Simulation summary

AlN (F-43m), Si_N at the (111) intrinsic stacking fault, q = -1, with respect to the same defect in the bulk on the polar fault's low-energy side by HSE06 on r2SCAN geometries (VASP) (remark: not checked against measurements; uncertain by about 0.02 eV from the potential step across the fault) → E_site (hexagonal stacking, 0.3 Å from the fault midplane toward the anion face) 0.543 eV, segregation energy in a hexagonally stacked layer 2.2 Å from the fault centre towards the cation face 0.650 eV, relative defect energy ΔE at a cubic (k) site 2.8 Å from the fault mid-plane towards the anion-polar face 0.096 eV
Al3Sc (Pm-3m), Si on Al's site at the coherent twin boundary on (111), a mirror twin, relative to its site in the bulk by RPBE on rescaled r2SCAN geometries (VASP) (remark: not checked against measurements) → site energy ΔE with a coordination shell of 8 Al and 4 Sc, 0.0 Å from the central plane of the planar defect -0.150 eV, site energy ΔE with a coordination shell of 8 Al and 4 Sc, 2.3 Å from the central plane of the planar defect 0.008 eV
Ag (Fm-3m), N in an interstitial site at the coherent twin boundary with (111) twin plane, relative to the most stable bulk site by r2SCAN (VASP) (remark: not checked against measurements) → site energy at 0.0 Å from the fault center with 3 Ag neighbors 0.519 eV, site energy at 1.1 Å from the fault center with 6 Ag neighbors -0.103 eV, site energy at 1.7 Å from the fault center with 4 Ag neighbors 0.568 eV, site energy at 3.6 Å from the fault center with 6 Ag neighbors 0.000 eV, site energy at 5.4 Å from the fault center with 4 Ag neighbors 0.605 eV
W (Im-3m), indium impurity atom on the (110) facet, non-reconstructed (5 4 -1) slab, steps ∥ [1-11], 11.6 Å terraces, 8.2 Å of step per In atom, E = 0 for In occupying a first-layer W lattice site at the terrace center by RPBE on rescaled PBEsol geometries (remark: not checked against measurements) → site energy for substitution of a step-edge W atom -0.24 eV, relative energy of the solute on a first-layer W lattice site at the base of the step 1.45 eV, site energy of the solute adsorbed at the step, with a bulk reservoir for the extra tungsten atom -0.38 eV, terrace adatom site energy E_site (bulk reference for the extra host W atom) 0.23 eV
C (Fd-3m), Se_C at the (111) intrinsic stacking fault, net charge 0, measured from its energy on the bulk site by PBEsol on rescaled r2SCAN geometries (VASP) (remark: not checked against measurements; a lower structure may be missing) → segregation energy in a hexagonally stacked layer 0.3 Å from the fault centre -0.663 eV, segregation energy in a hexagonally stacked layer 1.8 Å from the fault centre -0.333 eV
InP (F-43m), manganese on an indium site at a coherent twin boundary (CTB) on (111), rotation twin, charge state -1, relative to the same bulk site on the lower-energy side of the polar boundary by HSE06 on r2SCAN geometries (VASP) (remark: not checked against measurements; a relaxation didn't converge; uncertain by about 0.005 eV from the potential step across the fault) → E_site (hexagonal stacking, 1.3 Å from the fault midplane toward the anion face) 0.003 eV, site energy at 2.1 Å from the fault center toward the cation face (cubic stacking) 0.019 eV, relative defect energy ΔE at a cubic (k) site 4.7 Å from the fault mid-plane towards the anion-polar face 0.000 eV